First-principles data

1. amorphous In-Ga-Zn oxide (In:Ga:Zn = 5:1:3), O atom (of a hydroxyl; neighbours Zn at 2.03 Å (which has 3 O), In at 2.18 Å (5 O), In at 2.36 Å (6 O); H at 1.002 Å; 1.0 Å from the defect) at interstitial H (charge -1; as a hydroxyl; nearest metals Zn at 2.4 Å, In at 2.6 Å, Zn at 2.6 Å, In at 2.7 Å and Zn at 2.9 Å): r2SCAN (remark: not checked against measurements; a learned potential made the glass; it may ionize in a larger cell; metals trap two of the electrons, and in HSE06 such forms are almost never as stable as charge +1; includes a lasting rearrangement of the glass; without the cell's charged background, about 0.2 eV higher per unit of positive charge; with the core hole its sign may differ) O 1s BE shift (initial state only) vs. mean O BE of the defect-free film 0.46 eV, initial-state O 1s core-level binding energy shift relative to the same atom in the defect-free structure 0.12 eV
2. W(110) (clean surface), reaction [C2H3O2]* + Hf(NMe2)4 → NMe2* + [C2H3O2]Hf(NMe2)3* (Hf(NMe2)4 = tetrakis(dimethylamido)hafnium) at a full inhibitor layer of acetic acid (bound by AcOH → C2H3O2* + ½ H2; 7.4 per nm²), 1.48 nm² cell, gas at 10 Pa: transition-state theory on r2SCAN+rVV10 (remark: not checked against measurements; from a constrained structure, not a true saddle; with estimated vibrations) log10(A / s⁻¹) for the reaction from the adsorbed state at 250 °C 8.5, base-10 logarithm of the unimolecular rate constant from the adsorbed state in s⁻¹ at 250 °C -64.1
3. I–Ta pair (neutral atoms, isolated), lowest electronic state found, head-on collision, by centre-of-mass energy: scalar-relativistic r2SCAN (remark: not checked against measurements) r_min at 1000 eV 0.747 Å, r_min at 3000 eV 0.551 Å
4. otherwise H-passivated Si(110) surface, reaction GeH4(g) → GeH3* + H* (dissociative adsorption) at two bonded surface atoms (bare Si and bare Si), 1.25 nm² cell: HSE06-D3(BJ)//r2SCAN+rVV10 with a ωB97M-V cluster correction (remark: r2SCAN+rVV10 missed its lab check on barriers) transition-state energy relative to the adsorbed state 0.55 eV, transition state energy with respect to the isolated reactants 0.13 eV, reverse activation energy 2.66 eV, ΔE‡_overall, largest rise from any state to a subsequent one 0.55 eV